DFT results

a free-standing (-111) film of 6 cation layers cut from monoclinic (P21/c) ZrO2, with 2 H2O taken up on each face, doped with 1 Al for Zr and 1 interstitial H per 44 Å² cell, dopants in the outermost cation layer by one-shot HSE06 on r²SCAN+rVV10 orbitals and geometries (remark: not checked against measurements) -> solution energy (corundum and H2O consumed, monoclinic ZrO2 formed) 0.265 eV per Al